Computed values

Task: estimate the DFT (r2SCAN) result for an H atom (neighbours Ga at 1.55 Å (which has 2 O); nearest O at 1.77 and 2.83 Å) at an O vacancy holding one H (charge 0; as H on metal; the missing O was bonded to 1 In, 1 Ga and 1 Zn; nearest metals Ga at 1.6 Å, In at 1.8 Å, Ga at 2.6 Å, Ga at 3.5 Å and Ga at 3.6 Å) in amorphous InGaZnO₄ (a-InGaZnO₄) (remark: a learned potential made the glass; the structure isn't a minimum in HSE06; this form is never the stable one in HSE06).
Answer: s-orbital spin population in the atom's PAW sphere 0.070 electrons